Simulation summary

According to HSE06 on r²SCAN geometries, a Ga atom (bonded to 5 O; 3.70 Å from the defect) at an O vacancy holding one H (charge +1; as H on metal; the missing O was bonded to 2 Ga and 1 Zn; nearest metals Ga at 1.8 Å, Ga at 2.0 Å, Zn at 2.7 Å, Zn at 2.9 Å and Zn at 3.2 Å) in melt-quenched amorphous InGaZnO4 (quench rate 3 K/ps) (remark: such values missed their lab check; a learned potential made the glass) has a quadrupole coupling C_Q of ⁷¹Ga of 18.5 MHz.

At the r²SCAN level, a Ga atom (bonded to 4 O; 3.65 Å from the defect) at an O vacancy holding one H (charge -1; as H on metal; the missing O was bonded to 2 In and 1 Ga; nearest metals Ga at 1.7 Å, In at 2.1 Å, Zn at 2.7 Å, In at 3.4 Å and Zn at 3.5 Å) in non-crystalline In–Ga–Zn oxide with [In]:[Ga]:[Zn] = 4:2:3 (remark: such values missed their lab check; a learned potential made the glass; it may ionize in a larger cell; metals trap two of the electrons, and in HSE06 such forms are almost never as stable as charge +1; includes a lasting rearrangement of the glass) shows a quadrupole coupling C_Q of ⁷¹Ga of 15.7 MHz and a field-gradient asymmetry η of 0.40.